ZnCa3P (Pnma, #62) by r2SCAN+rVV10 -> ⟨q_Bader⟩(Ca) 1.34 e, ⟨q_Bader⟩(Zn) -1.85 e, ⟨q_Bader⟩(P) -2.16 e
Cr3V2 (I4/mmm, #139) by r²SCAN -> ⟨q_Bader⟩(V) 0.45 e, ⟨q_Bader⟩(Cr) -0.30 e